Calculated properties

Pm-3m ScAl3(111) on Pnma Ca2SiO4(010), fit 2 was studied in r2SCAN+rVV10 (remark: this method failed a lab check: work of separation), where its ideal work of separation equals 1.03 J m⁻².
Within r2SCAN+rVV10 with HSE06 band edges, a B35 CoSn (0001)/hexagonal WSe2 (0001) Schottky contact (remark: this method failed a lab check: a barrier's change between two metals on one substrate) is found to have a ΦBn of 0.545 eV and a ΦBp of 0.870 eV.